Calculated properties

Formula  Space group  Functional  Remark  Energy of mixing from HfIrCoAl and HfIrCoIn in the F-43m structure [meV/atom]
orthorhombic Al2Co3Hf3InIr3  Imm2, No. 44  r2SCAN+rVV10  doubtful: it includes the strain energy of another functional's geometry  3.141